DD-r2SCANH with spin-orbit coupling gives CsYS2 (space group R-3m) a DD-r²SCANH direct–fundamental gap difference E_g,dir − E_g of 0.64 eV.

DD-r2SCANH gives BeF4KLi (space group No. 159) a DD-r²SCANH direct–fundamental gap difference E_g,dir − E_g of 0.00 eV.

DD-r2SCANH with spin-orbit coupling gives Cu3PSeS3 (space group Pmn21) a DD-r²SCANH direct–fundamental gap difference E_g,dir − E_g of 0.13 eV.

DD-r2SCANH with spin-orbit coupling predicts that C2K2Pt (space group No. 164) has a DD-r²SCANH direct–fundamental gap difference E_g,dir − E_g of 0.03 eV.

DD-r2SCANH with spin-orbit coupling predicts that Cl3HgK (space group No. 123) has a DD-r²SCANH direct–fundamental gap difference E_g,dir − E_g of 1.46 eV.

DD-r2SCANH with spin-orbit coupling gives K2PdSe2 (space group No. 71) a DD-r²SCANH direct–fundamental gap difference E_g,dir − E_g of 0.61 eV.

DD-r2SCANH with spin-orbit coupling gives Li2RbS4Sb (space group No. 121) a DD-r²SCANH direct–fundamental gap difference E_g,dir − E_g of 0.00 eV.

DD-r2SCANH with spin-orbit coupling predicts that 1:2 ordered perovskite barium zinc tantalate has a DD-r²SCANH direct–fundamental gap difference E_g,dir − E_g of 0.12 eV.